First-principles data

Calculations on monoclinic PbGe$_{2}$SiO$_{8}$ in P2 with DFT (LDA) (remark: doubtful: it includes the strain energy of another functional's geometry) yield a ΔE$_{f}$ of -1.97 eV per atom.